compound & symmetry & case & functional & remark & harmonic mean of the directional hole effective masses [m_e] \\
\hline
RuAsS & P2$_{1}$ & - & TM & - & 1.036 \\
Al$_{2}$YN$_{3}$ & Amm2 & - & GGA-PBEsol & - & 0.335 \\
FeLuSrBaO$_{6}$ & F$\bar{4}$3m & - & WC & doubtful & 1.389 \\
GeCl$_{3}$F$_{3}$Si & C2/m & at 2 GPa & rVV10 & - & 1.345 \\